Crystal  Space group  System  Theory  Remark  Result
amorphous Al2O3 on amorphous InGaZn4O7  -  Al atom (bonded to 3 O at 1.76 to 1.78 Å and 1 N at 1.89 Å; bonded to the added N; 5.2 Å into the amorphous Al2O3 from the interface) at an O vacancy with added N (charge +1; 5.3 Å into the amorphous Al2O3 from the interface) in a stack  HSE06 ΔSCF  atoms' shifts narrowly missed their lab check; one small model of the interface; the frozen core made Al's shifts 12% off in test molecules  Al 2p binding energy shift relative to the average inside the defect-free amorphous Al2O3 0.34 eV
β-PbF2(111) slab  -  reaction PbH* + F* + H2(g) → PbH2* + HF(g) at a top Pb atom (originally bonded to 7 F), 1.35 nm² cell  HSE06-D3(BJ)//r2SCAN+rVV10  not checked against measurements; a state may be metastable; may include a rearrangement of the surface  ligand uptake energy (negative = exothermic) 1.20 eV
Si(100)-(2×1), with one H on each dimer atom  -  band of the rock of CH3 bonded to C (mixed with the rock of CH2 bonded to two C; rock of CH2 bonded to C and Si; one mode per cell) at the reacting site after the step Si-H* + Si(nPr)Cl3 → Si-Si(nPr)Cl2* + HCl, 1.2 nm² cell  DFT (PBEsol)  not checked against measurements; the product may have lower forms  surface-normal component of the infrared intensity per cell 0.6 km/mol
bond-breaking step RuCl2(CO)3* → RuCl(CO)3* + chlorine adatom on ruthenium (0001) with a preadsorbed NH density of 7.9 nm⁻²  -  1.02 nm² cell  RPBE//rev-vdW-DF2  the barrier may be too high, as the path starts above the reactants' lowest state; the layer rearranges into a higher form than its reference, and a lower one may exist  ETS relative to the gas-phase reactant 0.05 eV; transition-state destabilisation relative to the clean surface, both energies referenced to the gas (positive = less stable) 2.74 eV
clean Mo(110)  -  ordered monolayer of the phosphonic acid C11H26NO3P (R-PO(OH)2 → RPO3H* + ½ H2, R = 11-aminoundecyl), 4.09 molecules per nm², 2 per cell  BEEF-vdW on rev-vdW-DF2 geometries  this kind of calculation missed its lab check; such changes were mostly too negative  work function shift relative to the uncoated surface -2.75 eV
beryllium telluride  F-43m, cubic  in shear on (111) along [-1-12], other stresses relaxed  RPBE  -  true shear stress τ at γ = 31.5% 8.67 GPa
HZO  Pc, monoclinic  titanium-hydrogen pair (Ti(Hf)–H(i)), polar orthorhombic phase, Hf and Zr in alternate (001) planes, charge -3, C1 symmetry, local vibrational mode: the 2nd highest of 3  RPBE at r2SCAN's lattice  -  harmonic wavenumber 1349 cm^-1
cubic CeO2  -  Au on Ce's site  DD-RSH-CAM  a lower state may be missing  minimum stable charge state -3 e